Calculated properties

ωB97X-D3(BJ) gives gaseous SBr2 (name: sulfur dibromide) a S-Br distance (center to ligand) of 2.165 Å and a Br-S-Br angle of 103 degrees.